DFT results

1. ZrLiNO (P-6m2): LDA formation energy from the elements -2.35 eV atom⁻¹
2. Zn2Cd2MgSe5 (I-4m2): vdW-DF3-opt2 formation energy from the elements -0.73 eV atom⁻¹
3. ordered InP0.4As0.6 (I-4m2): PET-OMAD-S (machine-learned potential) formation energy from the elements -0.20 eV atom⁻¹
4. Zn5MgS6 (P3m1): LDA formation energy from the elements -1.07 eV atom⁻¹
5. Ba4SbAs (P4/mmm): LDA formation energy from the elements -0.92 eV atom⁻¹
6. AuCa2As (Fm-3m): vdW-DF3-opt2 formation energy from the elements -1.04 eV atom⁻¹
7. In2Ti2O7 (C2/m): SevenNet-0 (machine-learned potential) formation energy from the elements -2.42 eV atom⁻¹
8. ZrHf3GeSi (C2): PBEsol formation energy from the elements -0.77 eV atom⁻¹
9. Sr4N2BrI (R-3m): LDA formation energy from the elements -1.54 eV atom⁻¹
10. Ag2Au2PtPdY2 (C222): MACE-MPA-0 (machine-learned potential) (remark: doubtful: it relaxed to a cell whose proportions differ from the given one's by over 8%) formation energy from the elements -0.64 eV atom⁻¹
11. Ti2N2S (I4/mmm): PBEsol formation energy from the elements -1.39 eV atom⁻¹
12. In4NPAs2 (P-42m): mBEEF formation energy from the elements -0.11 eV atom⁻¹
13. SrLa2Se4 (Fd-3m): PET-MAD-S 1.6 (machine-learned potential) formation energy from the elements -2.24 eV atom⁻¹
14. CrV3Zr4Ge4 (C2/m): r2SCAN formation energy from the elements -0.68 eV atom⁻¹
15. Fe2SrSiP (I4mm): PBEsol formation energy from the elements -0.69 eV atom⁻¹
16. Ca3Fe2CuO6 (C2/m): r2SCAN formation energy from the elements -2.21 eV atom⁻¹
17. ordered Mo0.5W0.5Te2 (P-3m1), 2 + 2 superlattice: rVV10 formation energy from the elements -0.08 eV atom⁻¹
18. Zr2WGe2Si4 (C222): PBEsol formation energy from the elements -0.50 eV atom⁻¹
19. Ta2Ca3O8 (R-3m): r2SCAN+rVV10 formation energy from the elements -3.22 eV atom⁻¹
20. HfIn2CdO6 (R3): RPA@r2SCAN formation energy from the elements -2.28 eV atom⁻¹
21. Ag5Nb (P4/mmm): PBEsol formation energy from the elements 0.09 eV atom⁻¹
22. ordered Sc0.8Al0.2N (I4/m): HSE06 formation energy from the elements -1.86 eV atom⁻¹
23. Mg2Ge2As3P (C2): LDA formation energy from the elements -0.25 eV atom⁻¹
24. TiIr (Pmma): HSE06 formation energy from the elements -1.00 eV atom⁻¹